First-principles data

We ran r2SCAN on r2SCAN+rVV10 geometries on a C atom (bonded to 2 C and O) of intact adsorbed hexafluoroacetylacetone (enol) on bare Ge(100) p(2×2) surface with tilted dimers (coverage 0.78 per nm²) (remark: less sure, as electrons probably drifted into a level that the hole pulls down) and found that its net Bader charge of the core-ionized carbon atom, core-hole charge included is -0.58 e and its Bader electrons gained by the adsorbate upon core-hole creation (overestimates the charge transfer) is 0.36.
When an O atom (bonded to 2 Ga and 1 Zn; 2.73 Å from the defect) at an O vacancy holding one H (charge +1; as H on metal; the missing O was bonded to 2 Ga and 1 Zn; nearest metals Ga at 1.7 Å, Zn at 2.2 Å, Ga at 2.9 Å, Ga at 3.0 Å and Zn at 3.3 Å) in amorphous mixed oxide of indium, gallium and zinc in the atomic proportions 1:2:1 is calculated with LAK on r2SCAN geometries (remark: such values missed their lab check; a learned potential made the glass; includes a lasting rearrangement of the glass), the oxygen-17 quadrupolar coupling C_Q is -4.80 MHz.
When the band of the C-C stretch of CH2 bonded to C and two Mo (mixed with the wag of CH2 bonded to C and two Mo; one mode per cell) at the reacting site after the step Et* → CH2=CH2* + H* (earlier: Et is adsorbed alone) on bare Mo(110) (1.1 nm² cell) is calculated with rev-vdW-DF2 (remark: not checked against measurements; the product may have lower forms), the infrared intensity I_⊥ (per cell, field perpendicular to the surface plane) is 0.5 km/mol.
When the band of the symmetric In-C stretch of CH3 bonded to In (one mode per cell) at the reacting site after the step InMe3 → InMe2* + Me* on Ru(0001) covered by a quarter monolayer of hcp-hollow O in a (2×2) structure (1.0 nm² cell) is calculated with rev-vdW-DF2 (remark: the product may have lower forms), the mean bond length ⟨r⟩ of the stretching bonds is 2.140 Å.
When interstitial hydrogen in amorphous gallium tin oxide (Ga:Sn = 1:1) is calculated with HSE06 (remark: a learned potential made the glass; not checked against measurements; leaves out levels buried in the valence band; some of its traps are shallow in r2SCAN, and may ionise in a larger cell), the standard deviation of the occupied single-particle (Kohn-Sham) defect level across sites, hydroxyl beside two trapped electrons, q = -1 is 0.44 eV.
When the Zn–vacancy complex (Zn_{Al}–V_{N}) in wurtzite AlN (charge -1, spin 1/2, about Cs symmetry, nucleus: N with 4 Al at 1.88 to 1.90 Å, 3.72 Å from the atom with the most spin, mean of 2 alike) is calculated with HSE06, the N_p↑ − N_p↓ in the atom's PAW sphere is 0.015 electrons.
We ran RPBE//r2SCAN+rVV10 on the ligand transfer O* + Hacnac → O-H* + acnac* (acnac = 4-iminopent-2-en-2-olate), which hands acnac to a top Y atom (originally bonded to 5 O) on clean bixbyite Y2O3(111) (1.94 nm² cell) (remark: not checked against measurements; the ligand ends on another atom) and found that its E_a from the adsorbed state is -0.34 eV, its transition-state energy vs. reactants at infinite separation is -0.67 eV, its energy barrier for the back reaction is 0.56 eV and its largest cumulative energy rise between any state and a later one on the reaction pathway is 0.00 eV.
We ran r2SCAN+rVV10 on the reaction O-V(NEtMe)3* → O-V(NEtMe)(NMeCHMe)* + HNEtMe (hydrogen transfer between ligands; following O-H* + V(NEtMe)4 → O-V(NEtMe)3* + HNEtMe; the grafted V is bonded to one O of the surface) on OH-terminated α-cristobalite SiO2(101), 4.9 single SiOH/nm² (1.63 nm² cell) and found that its R(H-N) in the transition-state geometry, new bond is 1.32 Å, its R(V-C) in the transition-state geometry, new bond is 2.22 Å, its transition-state interatomic distance of the C–H bond broken in the reaction is 1.49 Å, its transition-state interatomic distance of the V–N bond broken in the reaction is 2.02 Å and its lower bound on the magnitude of the imaginary frequency at the transition state is 1507 cm⁻¹.